Simulation summary

Crystal; Symmetry; Case; Functional; Remark; Isotropic component of the ⁹¹Zr hyperfine tensor [MHz]
monoclinic zirconia; -; defect pair of a Mg-on-Zr substitution and a vacancy on the O sublattice (MgZr–VO), charge +1, spin 1/2, on the O site with 3 Zr at a mean 2.09 Å, about C1 symmetry, nucleus: Zr with 7 O at 2.05 to 2.31 Å, 2.31 Å from the atom with the most spin; PBEsol on HSE06 geometries; "this charge is never the stable one; the isotropic part is numerically unsure by about 3 MHz; the isotropic part lacks core polarization"; 8.09
HZO; Pc; defect pair of a Mg-on-Hf substitution and interstitial H (Mg_Hf–H_i), polar orthorhombic phase, Hf and Zr in alternate (001) planes, charge 0, spin 1/2, about C1 symmetry, nucleus: Zr with 7 O at 2.02 to 2.28 Å, 2.27 Å from the atom with the most spin; HSE06; "this charge is never the stable one; the isotropic part is numerically unsure by about 3 MHz; the isotropic part lacks core polarization"; 8.72